Simulation summary

Calculations on AgGaSiO4 in #161 with PBEsol yield a bulk modulus B of 53 GPa.
Calculations on Zr4CN3 in #166 with isotropic Eliashberg theory in r²SCAN yield a superconducting critical temperature Tc (isotropic Migdal–Eliashberg, r2SCAN) of 7.8 K.
With r2SCAN, we obtain for calcium-ferrite-type CaGa2O4 in #62 a ρ of 5.61 g/cm3, a formation energy ΔEcp relative to the most competing phases of 0 meV/atom and a cohesive energy of 5.16 eV per atom.
With r2SCAN, we obtain for the CaBe2Ge2-type PrNi2As2 (100) surface (NSP calculation) an E_surf of 1.05 J m-2.
With r²SCAN+rVV10, we obtain for NiRuP6 in C2/m an average volume per atom of 15.4 Å^3/atom.
With r²SCAN+U, we obtain for fresnoite-type Tl2V3O8 a ρ of 5.29 g/cm3 and a formation energy ΔEcp relative to the most competing phases of -16 meV/atom.
Calculations on CuZn2GaS4 in #121 with AMSET without the carriers' screening of phonons (r²SCAN's bands fitted to HSE06's, with spin-orbit coupling) yield a μe (AMSET, 900 K) of 58 cm2/V·s, a peak n-type thermoelectric power factor S²σ at 900 K from AMSET of 5.3 μW/(cm K²), a thermoelectric power from AMSET for 10¹⁹ electrons/cm³ at 900 K of -240 uV/K, a peak dimensionless figure of merit for electron carriers at 900 K with an assumed phonon thermal conductivity κph of 0.37, a μe (AMSET, 900 K, second-best axis) of 57 cm2/V·s and an inverse electron lifetime due to polar phonons in the impurity-free crystal at 900 K of 117.5 per ps.
With r²SCAN+D4, we obtain for CdAs2 in #164 a modulus of rigidity (G) of 22 GPa and a Young's modulus of 59 GPa.